Calculated properties

C7H9N3O4 (P-1)
functional: r2SCAN+rVV10
electron effective mass: 5.30 electron masses

orthorhombic ScTa3C4 (Cmmm)
functional: r2SCAN meta-GGA
states at the Fermi level per eV per atom of its element (Sc 3d): 0.20
states at the Fermi level per eV per atom of its element (Ta 5d): 0.41
states at the Fermi level per eV per atom of its element (C 2p): 0.14